First-principles data

With r²SCAN + SOC, we obtain for Na1 O4 Rb1 S1 (P2_1/m, no. 11) a valence spin splitting of 0.00 meV, a valence spin splitting coefficient α of 0.00 eV Å, a conduction spin splitting of 0.00 meV and a conduction spin splitting coefficient α of 0.00 eV Å. Calculations on As1 In3 S1 Se2 (Pmn2_1, no. 31) with r²SCAN + SOC yield a valence spin splitting of 0.00 meV, a conduction spin splitting of 0.00 meV and a conduction spin splitting coefficient α of 0.19 eV Å.